Crystal, Space group, Case, Theory, Remark, Result
cubic cobalt monosilicide, "P213, no. 198", "free-standing (111) slab, 1.77 nm thick,, asymmetric slab of 28 atomic layers, Co-terminated top surface cut 0.71 Å above the next Si layer", RPBE on rescaled r2SCAN geometries, functionals differ widely on its moments, highest atom-resolved magnetic moment 0.56 Bohr magnetons; minimum local magnetic moment (negative if antiparallel to the largest) -0.10 Bohr magnetons; sum of local magnetic moments per 56-atom cell 4.62 Bohr magnetons
the gas-phase oxidative addition Rh(EtCp) + CH3OH → RhH(CH3O)(EtCp), -, -, transition-state theory with Eckart tunneling on PW6B95-D3(BJ)//ωB97X-D3(BJ), "the same calculation in ωB97M-V missed its lab check on rates; needs a change of spin, so may be far slower; another path, which needs no crossing of spins, may set the rate; may be far slower at low pressure", log10 of the singlet-channel high-pressure limiting rate coefficient in cm³ molecule⁻¹ s⁻¹ at 100 °C -16.6; log10 of the singlet-channel high-pressure limiting rate coefficient in cm³ molecule⁻¹ s⁻¹ at 200 °C -16.5; log10 of the singlet-channel high-pressure limiting rate coefficient in cm³ molecule⁻¹ s⁻¹ at 300 °C -16.4; log10 of the singlet-channel high-pressure limiting rate coefficient in cm³ molecule⁻¹ s⁻¹ at 400 °C -16.2
cubic molybdenum, "Im-3m, no. 229", "Cu_Mo-N_i pair, 108-site supercell, pair separation 2.49 Å, 2 common host neighbors, N coordinated by 5 Mo", RPBE on rescaled r2SCAN geometries, "not checked against measurements; the interaction reaches far, so further shells and periodic images may matter", pair binding energy (positive when binding is favorable) 0.094 eV
baddeleyite-type hafnia, -, "pair made of tungsten replacing hafnium and zirconium replacing hafnium, charge +1, spin 1/2, about C1 symmetry, nucleus: Zr with 7 O at 2.04 to 2.29 Å, part of the defect, 3.45 Å from the atom with the most spin", r2SCAN on HSE06 geometries, not checked against measurements, quadrupole interaction constant eQV_zz/h for zirconium-91 -29.2 MHz
4H-SiC slab with a bare (11-20) face, -, "S atom (in SH; bonded to H, and to Si of the surface) of reacted H2S (split into SH (on Si) and H (on C)), coverage 0.93 × 10¹⁴ cm⁻²", r2SCAN+rVV10, other products may be lower, length of the S–H bond 1.35 Å; d(S–Si_surf) 2.14 Å; Δz above the uppermost heavy atom of the adsorbate-free surface 2.0 Å
bixbyite indium(III) oxide, "Ia-3, no. 206", "pair made of aluminum replacing indium and zinc replacing indium, charge 0, spin 1/2, on the In site with 6 O at a mean 2.18 Å and the In site with 6 O at a mean 2.19 Å, about C1 symmetry, nucleus: In with 6 O at 2.11 to 2.28 Å, 4.69 Å from the atom with the most spin", hybrid DFT (HSE06), "a lower, rearranged state exists; the isotropic part lacks core polarization", isotropic hyperfine coupling constant a_iso for ¹¹⁵In -36.2 MHz; anisotropic ¹¹⁵In hyperfine interaction constant b (A∥ = a + 2b) 2.34 MHz
cubic BAs, F-43m, "C on As's site, charge -1, Td symmetry, local vibrational mode: the highest of 4, 3-fold degenerate", PBEsol at r2SCAN's lattice, may lie within the host's longitudinal optical band, harmonic frequency calculated in the 64-atom host supercell with one k-point 728 1/cm
missing O atom near the interface of amorphous Al2O3 with amorphous SiO2, -, "2.6 Å into the amorphous Al2O3 from interface 1, total charge +2, reaction: H in the O vacancy + H on a nearby anion → the vacancy + H2", HISS, one path at one site in one model; the H2 is bound to the site; not checked against measurements, forward energy barrier 0.44 eV; barrier height for the reverse reaction 0.13 eV; EFS − EIS 0.31 eV
monoclinic IGZO, "P2/m, no. 10", "pair made of magnesium replacing zinc and a zinc-site vacancy, ordered cation arrangement, net magnetization 1 μB (q = +1), 0 μB (q = 0)", HISS, one charge is never the lowest (negative U), offset ΔQ of the potential energy curve minima for charge states +1 and 0 3.22 amu^½ Å; peak atomic displacement for the +1/0 charge-state pair 0.26 Å
cubic Al3InP4, "P-43m, no. 215", "cobalt replacing aluminum, alloy with an ordered atomic arrangement", DD-RSH-CAM, -, "Co–P nearest-neighbour bond length for charge +1 2.43 Å; Co displacement from the ideal lattice site, charge state +1 0.00 Å; Co–P nearest-neighbour bond length for charge 0 2.41 Å; Co displacement from the ideal lattice site, charge state 0 0.04 Å; Co–P nearest-neighbour bond length for charge -1 2.43 Å; Co displacement from the ideal lattice site, charge state -1 0.00 Å"
2H-MoS2 (P63/mmc) with Ta on 3.12% of the Mo sites (5.8×10²⁰ cm⁻³), -, "bulk layered crystal, periodic array of neutral dopants, at the undoped r2SCAN+rVV10 lattice, no spin-orbit coupling", HSE06 on r2SCAN+rVV10 geometries, not checked against measurements, energy of the conduction valley at K relative to the valley between Γ and K (undoped host) -0.001 eV; change on doping in the energy of the conduction valley at K relative to the valley between Γ and K 0.011 eV
interstitial B at the coincidence interface of Si-terminated NiSi2(111) with O-terminated α-quartz SiO2(0001), -, "1 solute per 0.88 nm², 7:4 surface unit cell match, twist angle 19.1°, SiO2 strain 2.4% and 2.4%", RPBE, "not checked against measurements; an idealized interface, with no sites tried inside the SiO2; the partner has distorted; may depend strongly on the coverage", "E_seg,min (bulk interstitial reference in NiSi2, negative = bound) -2.56 eV"
the aqueous cleavage of the B-O bond of BF2-OSi(OH)3 (a cluster model of borosilicate glass) by HF with HCl, -, "3 further explicit waters, etchant at 1 mol/L, its parts already together, associative path", ωB97M-V/C-PCM//B3LYP-D4, "this method missed its lab check; no saddle was found, so a constrained structure stands in for it", activation free energy ΔG‡ from the isolated reactants to TS1 at 25 °C (H transfer with formation of the B-F bond) 20.1 kJ/mol; Gibbs free energy of TS3 (B-O bond cleavage) relative to the separated reactants at 25 °C 35.1 kJ/mol
the aqueous oxidation of the Ge-Ge bond of Ge(GeH3)2(OH)-GeH3 (a cluster model of germanium) by H2O2 with HF, -, "3 further explicit waters, etchant at 1 mol/L, its parts already together, multistep oxidation", ωB97M-V/C-PCM//B3LYP-D4, this method missed its lab check; ωB97M-V's barriers for Ge and SiGe are far above those from measured etch rates, Gibbs free energy of activation ΔG‡ at 25 °C for the greatest climb from the reactants or any previously reached minimum 148.8 kJ/mol; per-bond log10 TST rate (rate in s⁻¹) for 1 M preassociated etchant at T = 25 °C -13.3
bare Al(111), -, "ordered monolayer of the sulfonic acid C12H26O3S (R-SO3H → RSO3* + ½ H2, R = dodecyl), 4.84 molecules per nm², 1 per cell", r2SCAN+rVV10 on rev-vdW-DF2 geometries, not checked against measurements; a thicker slab binds a little more weakly, "ΔE_rxn per molecule (vs uncoated surface + gas, negative if favourable) -2.99 eV"
siloxane-bridged bare (0001) termination of α-quartz SiO2, -, "C atom (bonded to 3 H and Al; one of 2 alike) of intact adsorbed AlMe2Cl, coverage 0.70 × 10¹⁴ cm⁻²", HSE06 ΔSCF on r2SCAN+rVV10 geometries, "its lab check passed, but had no case like this", "EB(C 1s) (adsorbate-free surface E_vac = 0, calibrated to one experimental line) 288.51 eV"